Within r2SCAN + SOC, conduction-band electrons in BaTeF6 in Fdd2 (remark: The electrons are so heavy that they may hop rather than move in bands, which the calculation assumes) is found to have a Seebeck coefficient at 900 K (doping 1e+18 per cm³) of -751 μV/K, a Seebeck coefficient at 900 K (doping 1e+19 per cm³) of -553 μV/K, a Seebeck coefficient at 900 K (doping 1e+20 per cm³) of -354 μV/K and a Seebeck coefficient at 900 K (doping 1e+21 per cm³) of -154 μV/K.
CaAgP in P-62m was studied in r2SCAN meta-GGA, where its mean phonon frequency equals 166 cm-1, its Debye temperature of the mean phonon frequency equals 319 K, its widest phonon gap equals 0 cm-1, its zero point energy equals 30.9 meV/atom and its isochoric specific heat at 298 K equals 0.393 J/(g K).
Conduction-band electrons in Zn3TeSe2 in Cc was studied in r2SCAN + SOC, where its Seebeck coefficient at 600 K (doping 1e+18 per cm³) equals -318 μV/K, its Seebeck coefficient at 600 K (doping 1e+19 per cm³) equals -142 μV/K and its Seebeck coefficient at 600 K (doping 1e+20 per cm³) equals -44 μV/K.
orthorhombic barium disilicide (temp. 600 K) was studied in r2SCAN meta-GGA, where its lattice thermal conductivity within one 100 nm grain (a) equals 0.57 W/(m K), its lattice thermal conductivity within one 100 nm grain (b) equals 0.68 W/(m K) and its lattice thermal conductivity within one 100 nm grain (c) equals 0.63 W/(m K).
Within r2SCAN meta-GGA, Ca4HoO(BO3)3 in Cm is found to have a strongest infrared line of 1259 cm-1, a strongest infrared line's intensity of 3155 km/mol, a total infrared intensity of 13260 km/mol and a highest polar longitudinal frequency of 1367 cm-1.
Within r2SCAN meta-GGA, SmPO4 in P6422 is found to have a nearest neighbours (P–O) of 1.54 Å and a nearest neighbours (Sm–O) of 2.38 Å.
NaGaO2 in Pna21 was studied in r2SCAN meta-GGA, where its strongest Raman line equals 440 cm-1, its strongest Raman line percent of area equals 70, its strongest Raman line efficiency equals 89 ×10⁻⁹ per cm per sr, its total Raman efficiency equals 130 ×10⁻⁹ per cm per sr and its mean electronic permittivity equals 2.90.
CsSbF6 in R-3 was studied in r2SCAN meta-GGA, where its mean phonon frequency (Cs) equals 58 cm-1, its mean phonon frequency (Sb) equals 241 cm-1 and its mean phonon frequency (F) equals 305 cm-1.